Computed values

With r2SCAN meta-GGA, we obtain for HfVW2 (Cmmm) an average volume per atom of 16 Å^3/atom.
Calculations on monoclinic In6Zn3Hf2La (#12) with r2SCAN meta-GGA yield a density of states N(E) averaged over approximately E_F ± 0.4 eV of 0.330 states/eV per atom and a frequency of the highest optical mode at Γ in the computed cell of 205.7 cm-1.
With r2SCAN meta-GGA, we obtain for Fe2Pd (Fd-3m) a density of states N(E) averaged over approximately E_F ± 0.2 eV of 0.495 states/eV per atom, a spin polarisation near the Fermi level of -52.29 %, a Hill shear modulus of 85.94 GPa, a VRH-averaged elastic modulus E of 221.1 GPa, a second-order elastic constant C11 of 250.2 GPa and a second-order elastic constant C12 of 133.3 GPa.
Calculations on La2PdIrAl4 (Amm2) with r2SCAN meta-GGA yield an average volume per atom of 21 Å^3/atom.